r2SCAN+rVV10 run on orthorhombic Sr2Ta2O7(010) on an orthorhombic Ag2SeO4(011) substrate finished: work of interfacial separation = 0.81 J/m², minimum distance across the interface d_min = 2.26 angstrom, interface dipole Δ = -0.61 eV
r2SCAN+rVV10 run on hexagonal GaN(11-20) on a ferroelectric orthorhombic HfO2(210) substrate finished: work of interfacial separation = 1.67 J/m², minimum distance across the interface d_min = 1.90 angstrom, interface dipole Δ = 0.59 eV
r2SCAN+rVV10 run on cubic ZrOS(110) on a cubic GaAs(110) substrate finished: work of interfacial separation = 1.22 J/m², minimum distance across the interface d_min = 2.42 angstrom, interface dipole Δ = -0.16 eV
r2SCAN+rVV10 run on face-centered cubic Al(111) on an inverse perovskite Ti3AlN(111) substrate finished: work of interfacial separation = 3.37 J/m², minimum distance across the interface d_min = 2.61 angstrom, Φ(Al) − Φ(Ti3AlN) = -0.53 eV